Computed values

polar o-phase of Hf0.25Zr0.75O2 (Pca2₁), zero stress, single Zr24Hf8O64 SQS, single domain, axis 1 ∥ long axis, axis 3 ∥ P (fluorite reference) by r²SCAN (remark: not checked against measurements) => C11 365 GPa, C22 396 GPa, C33 388 GPa, C23 128 GPa, C13 106 GPa, C12 140 GPa
organosilicate glass (SiCOH) with one methyl group to three Si (modelled as Si30C10O55H30), reaction Si-O + HCl → Si-Cl + H-O of one molecule with one Si-O bond, at one 1.62 Å bond picked for a low transition state, with the attacked Si bonded to 4 O, and the leaving O to 2 Si at an angle of 122° to the bond, at the transition state by r²SCAN+rVV10 (remark: the glass is a bond-switching model) => net atomic charge on the attacked Si (Bader) 3.21 e, Bader charge on the leaving O atom -1.55 e, Bader charge on the Cl atom of the molecule -0.66 e, q_Bader(transferred H) 0.61 e